Simulation summary

H₂CoO₂ (space group #164), under biaxial strain of -0.8% in the (0001) plane; rev-vdW-DF2 (remark: doubtful: the average over energy may be far from the value at the Fermi level itself, and can even change the other way); electronic density of states near the Fermi level (within about 0.2 eV) 0.876 states/eV per atom
FeCoPt₂ (space group #65), +4.5% [001]/[010] shear strain; EAM (force field); strain energy E_s 7.540 meV/atom; shear stress 4.180 GPa